Task: estimate the DFT-PBEsol result for WNi (P4/mmm).
Answer: formation energy 0.05 eV per atom

Q: What does DFT-r2SCAN give for CoInSi (#11) (ε_biax = +3% in the (010) plane)?
A: The volume is 15.8 Å³ per atom.

Q: What does DFT (LDA) give for RbF2 (#139) (fixed CsF2 cell)?
A: The density of states within about 0.2 eV of the Fermi level is 1.280 states/eV per atom and the mean Fermi velocity is 1.472 10⁵ m/s.

Task: estimate the PBEsol+SOC result for CrAl4 (Im-3m) (remark: doubtful: the gap is so narrow that the bands may be crossed or inverted).
Answer: calculated band gap 0.11 eV

Task: estimate the MACE-MPA-0 (machine-learned potential) result for Sn2Ge3S2Se3 (R3m) (-0.75% uniaxial strain along [0001]).
Answer: energy relative to the unstrained cell 0.045 meV/atom and uniaxial stress, positive in tension -0.061 GPa

Task: estimate the HISS result for ordered BeSn0.5Si0.5As2 (#82) (ε_biax = -1.6% in the (110) plane).
Answer: lowest optical phonon at the zone centre (negative if imaginary) 105.6 cm⁻¹

Task: estimate the DFT-PBEsol result for Y2Co2RhPb (#12).
Answer: density 9.443 g/cm³, mean distance to the nearest neighbour 2.743 Å, lattice constant a 8.794 Å, lattice constant b 5.330 Å, lattice constant c 5.437 Å and β of the conventional cell 123.3 °

Task: estimate the GFN1-xTB (tight binding) result for TiPd7 (Fm-3m) (+3% biaxial strain in the (001) plane) (remark: without LO-TO splitting).
Answer: highest zone-center phonon frequency 205 cm⁻¹

Task: estimate the DFT-r2SCAN result for ZrTi3Sb2P2 (P3m1) (remark: without LO-TO splitting).
Answer: highest zone-center phonon frequency 390 cm⁻¹

Q: What does DFT-PBEsol give for MnP-type palladium monosilicide?
A: The calculated band gap is 0.00 eV.
In experiments on PdSi (Pnma), the band gap is 0 eV (B31, a metal, no gap).

Q: What does DFT-HSE06 give for RbAlSi (#187)?
A: The formation energy is -0.02 eV per atom.

Q: What does DFT-r2SCAN give for Fr2AsOCl4F (#107) (remark: doubtful: two programs disagree under PBEsol)?
A: The mean electron effective mass is 0.88 electron masses.